Crystal & Space group & System & Method & Remark & Result \\
\hline
c-BN & - & Ni-on-B substitution (Ni_B), dopant-favourable growth limit, (Δμ_Ni, Δμ_B) = (0, -1.6) eV with respect to the elements & r2SCAN with HSE06 band edges & a lower state may be missing; not converged with the cell's size; the defect may not keep this charge in a larger cell; an unsure finite-size correction; not checked against measurements & ΔEf(q = +3) with the Fermi energy at the VBM 5.10 eV \\
cluster of 2 Pd atoms on the bare TiN(100) surface & - & most stable structure located, not reacted with the substrate & r2SCAN+rVV10 & this method missed its lab check; the program warned about an electronic state & island binding energy per atom with respect to well-separated adatoms (> 0 if bound) 0.32 eV; E_(N−1) + E1 − EN (adsorbed clusters and isolated adatom) 0.65 eV \\
Zr-site Hf at the (011) head-to-tail 90° domain boundary in ferroelectric Pca21 Hf₀.₅Zr₀.₅O₂ & - & a twin that exchanges b and c, by the operation (a,c,b), cations ordered in planes that alternate along a, charge 0, defect at (0.5, 0.5, 0) of the non-polar parent's cell, one defect per 75 Å² of wall & HSE06 on r2SCAN+rVV10 geometries & not checked against measurements & defect binding energy at the domain wall, where positive values favour binding -0.004 eV; magnitude of the energy change of the defect from one domain to the other 0.001 eV \\
the gas-phase reaction SiCl3(OH) → SiCl2(OH) + Cl & - & - & a collision-limit estimate on ωB97M(2)//PBE0-D3(BJ) & not checked against measurements & log₁₀ of the upper-bound high-pressure-limit rate coefficient in s⁻¹ at 200 °C -34.3; log₁₀ of the upper-bound high-pressure-limit rate coefficient in s⁻¹ at 300 °C -25.3; log₁₀ of the upper-bound high-pressure-limit rate coefficient in s⁻¹ at 400 °C -19.0 \\
amorphous 1:1:4 indium-gallium-zinc oxide & - & Ga atom (bonded to 4 O; 2.74 Å from the defect) at an O vacancy holding one H (charge -1; as H on metal; the missing O was bonded to 1 Ga and 2 Zn; nearest metals Zn at 1.6 Å, Zn at 1.7 Å, Zn at 2.1 Å, Zn at 2.2 Å and Zn at 3.3 Å) & HSE06 on r2SCAN geometries & such values missed their lab check; a learned potential made the glass; it may ionize in a larger cell; metals trap two of the electrons, and in HSE06 such forms are almost never as stable as charge +1; includes a lasting rearrangement of the glass & ⁷¹Ga QCC (C_Q) 9.1 MHz \\
an isolated pair of neutral H and La atoms & - & lowest electronic state found, positive if the La end is positive & scalar-relativistic r2SCAN & - & dipole moment function μ(R) at R = 1.2 Å 0.76 D; dipole moment function μ(R) at R = 1.3 Å 0.73 D; dipole moment function μ(R) at R = 1.4 Å 1.11 D; dipole moment function μ(R) at R = 1.5 Å 1.38 D; dipole moment function μ(R) at R = 1.6 Å 1.68 D \\
cubic CeO₂ & Fm3̄m, cubic & fluorite, sheared on the (001) plane in the [110] direction, all other stresses relaxed to zero & DFT (r2SCAN) & - & small-strain shear modulus 55 GPa \\
gas-phase reaction ZnH(NiPr₂)⁻ → ZnH + NiPr₂⁻ & - & - & ωB97M-V//ωB97X-D3(BJ) & not checked against measurements; the ion is at best metastable & ΔE of dissociation at 0 K 1.98 eV \\